We ran MACE-MPA-0 (machine-learned potential) on Al₂CuRu (Cmmm) and found that its GH is 86.39 GPa, its Young's modulus (Voigt–Reuss–Hill average) is 221.6 GPa, its ν_VRH is 0.282, its longitudinal wave velocity of the polycrystalline aggregate is 6.471 km s⁻¹, its vt (polycrystal) is 3.563 km s⁻¹ and its θD from elastic constants is 498.6 K.

We ran DFT (LDA) on double perovskite AlH₆K₂Li (+1.6% biaxial strain in the (001) plane, other dimensions held) and found that its theoretical smallest valence-to-conduction band gap at the same k-point is 2.540 eV.

We ran hybrid DFT (HSE06) on ordered Mg₀.₂₅Cd₀.₂₅Zn₀.₅S (Cm) and found that its V/N is 22 Å3/atom.

We ran DFT-PBEsol on HfNi₄ScSi₄ (Cmmm) and found that its mass per unit volume is 7.083 g/cc, its mean nearest-neighbor separation is 2.371 Å, its length of lattice vector a is 5.293 Å, its lattice parameter b is 9.568 Å, its unit cell dimension c is 5.283 Å and its average distance from Sc to its 16 nearest neighbors is 2.961 Å.